First-principles data

At the r²SCAN level, Ag5La3Zn6 (Immm, orthorhombic) shows a ⟨V_Bader⟩(La) of 23.0 Å^3, a ⟨V_Bader⟩(Ag) of 23.0 Å^3 and a ⟨V_Bader⟩(Zn) of 17.2 Å^3.

According to r2SCAN+rVV10, Cl6K3NaRb2 (C2/m, monoclinic) has a ⟨V_Bader⟩(Rb) of 27.5 Å^3, a ⟨V_Bader⟩(K) of 21.5 Å^3, a ⟨V_Bader⟩(Na) of 10.5 Å^3 and a ⟨V_Bader⟩(Cl) of 39.1 Å^3.

At the r²SCAN level, full-Heusler MnRh2Sb (Fm-3m, cubic) shows a ⟨V_Bader⟩(Rh) of 17.1 Å^3, a ⟨V_Bader⟩(Mn) of 10.7 Å^3 and a ⟨V_Bader⟩(Sb) of 17.1 Å^3.

According to r2SCAN+rVV10, C17H13N3O2S (P-1, triclinic) has a ⟨V_Bader⟩(C) of 9.7 Å^3, a ⟨V_Bader⟩(H) of 5.7 Å^3, a ⟨V_Bader⟩(O) of 18.7 Å^3, a ⟨V_Bader⟩(N) of 15.5 Å^3 and a ⟨V_Bader⟩(S) of 26.1 Å^3.

According to r²SCAN, Cu3MgPt4 (Pmma, orthorhombic) has a ⟨V_Bader⟩(Mg) of 4.8 Å^3, a ⟨V_Bader⟩(Pt) of 18.7 Å^3 and a ⟨V_Bader⟩(Cu) of 10.5 Å^3.

According to r2SCAN+U, double perovskite NiO6Sr2U has a ⟨V_Bader⟩(Sr) of 16.3 Å^3, a ⟨V_Bader⟩(Ni) of 8.9 Å^3, a ⟨V_Bader⟩(U) of 13.7 Å^3 and a ⟨V_Bader⟩(O) of 13.5 Å^3.

At the r2SCAN+rVV10 level, BiNpS4Tl2 (P2/m, monoclinic) shows a ⟨V_Bader⟩(Tl) of 30.0 Å^3, a ⟨V_Bader⟩(Bi) of 22.1 Å^3, a ⟨V_Bader⟩(Np) of 21.1 Å^3 and a ⟨V_Bader⟩(S) of 28.3 Å^3.

At the r2SCAN+rVV10 level, C15H14BrNO (C2) shows a ⟨V_Bader⟩(C) of 10.4 Å^3, a ⟨V_Bader⟩(H) of 6.2 Å^3, a ⟨V_Bader⟩(O) of 17.8 Å^3, a ⟨V_Bader⟩(N) of 14.1 Å^3 and a ⟨V_Bader⟩(Br) of 36.5 Å^3.

According to r2SCAN+rVV10, F8In2Mg3 (C2/m, monoclinic) has a ⟨V_Bader⟩(Mg) of 4.4 Å^3, a ⟨V_Bader⟩(In) of 35.8 Å^3 and a ⟨V_Bader⟩(F) of 15.5 Å^3.

At the r2SCAN+U+rVV10 level, Br8Co2CsPb (R-3, rhombohedral) shows a ⟨V_Bader⟩(Cs) of 39.0 Å^3, a ⟨V_Bader⟩(Pb) of 22.8 Å^3, a ⟨V_Bader⟩(Co) of 13.9 Å^3 and a ⟨V_Bader⟩(Br) of 37.2 Å^3.

At the r²SCAN level, monoclinic lanthanum scandium borate (C2/c, monoclinic) shows a ⟨V_Bader⟩(La) of 18.4 Å^3, a ⟨V_Bader⟩(Sc) of 8.4 Å^3, a ⟨V_Bader⟩(B) of 1.5 Å^3 and a ⟨V_Bader⟩(O) of 14.4 Å^3.

At the r²SCAN level, Ca3NiCu2Al6 (R-3m) shows a ⟨V_Bader⟩(Ca) of 13.8 Å^3, a ⟨V_Bader⟩(Ni) of 23.0 Å^3, a ⟨V_Bader⟩(Cu) of 22.2 Å^3 and a ⟨V_Bader⟩(Al) of 18.1 Å^3.